Within PET-MAD-S 1.6 (machine-learned potential), the (11-20) surface plane of ordered Cd0.2Zn0.8Se0.8Te0.2 (R3m, rhombohedral) (6.1 Å thick film) is found to have a specific surface energy of 0.36 J/m2.
Within HSE12s, the (10-10) surface plane of Ga3 Ge2 Pt1 Sr3 (P-62m, hexagonal) (12.4 Å thick film) (remark: doubtful: it includes the strain energy of another functional's geometry) is found to have a specific surface energy of 0.77 J/m2.